compound  case  functional  remark  result
α-cristobalite SiO2 cut along the (101) plane and hydroxylated to 4.9 Q³ Si–OH groups per nm²  etch step (*O)3GeF + HF(g) + H2O(g) → (*O)2GeF2 + *OH + H2O(g) (HF breaking the Ge-O back bond, with H2O as the proton's relay; Ge in place of the reacting Si atom), simulation box with 1.63 nm² in-plane area  HSE06-D3(BJ)//r2SCAN+rVV10 with a CCSD(T) cluster correction  r2SCAN+rVV10 missed its lab check on barriers; a barrierless path may exist; a higher saddle may lie on the way; a lower path may exist; the saddle covers only a later part of the step  ΔE‡ relative to the adsorbed reactants 1.06 eV; transition state energy E_TS referenced to the free reactants -0.14 eV
otherwise H-covered Si(111)  reaction Ge2H6(g) → Ge2H5* + H* (dissociative adsorption) at two neighbouring top atoms (bare Si and bare Si), 1.15 nm² cell  HSE06-D3(BJ)//r2SCAN+rVV10  r2SCAN+rVV10 missed its lab check on barriers  forward reaction barrier from the adsorbed state 0.11 eV; relative energy of the transition state (zero = separated reactants) -0.43 eV; reverse activation barrier E_a(rev) 2.52 eV